First-principles data

When KSiNH₄F₁₄ (P1) is calculated with r²SCAN, the formation energy from the elements is -1.90 eV/atom.
We ran G₀W₀@r²SCAN on BaS₃O₉ (C2) and found that its minimum direct G0W0 band gap (r2SCAN starting point) is 7.12 eV and its difference between the direct and fundamental band gaps (G0W0 from r2SCAN) is 0.04 eV.
When Zn₃Sc₂N₄ (R-3m) is calculated with r²SCAN, the cell volume per atom is 11.4 A^3/atom.
We ran HSE06 on PbMg₂O₄ (Pnma) and found that its calculated smallest direct gap is 2.18 eV.
We ran PBEsol+DMFT at 600 K with a fixed double counting on Sc₃NbFe₆Al₂ (Cm) (double counting: fixed, bands: pbesol, kelvin: 600) and found that its share of the density of states projected onto magnetic ions at the poorer gap edge in dynamical mean-field theory (0 if there is no gap or a wide band sets it) is 0.00 %.
We ran r²SCAN on Hf₂V₅Ni₃ (P2/m) and found that its cell volume per atom is 14.0 A^3/atom.
When InTi₂Se₄ (Fd-3m) (double counting: fixed, bands: pbesol, kelvin: 600) is calculated with PBEsol+DMFT at 600 K with a fixed double counting, the share of the density of states projected onto magnetic ions at the poorer gap edge in dynamical mean-field theory (0 if there is no gap or a wide band sets it) is 0.00 %.
We ran r²SCAN on SrMo₂O₆ (C2/m) and found that its ρ_calc is 4.96 g/cm³, its energy relative to competing phases is 82 meV atom⁻¹ and its cohesive energy is 5.81 eV/atom.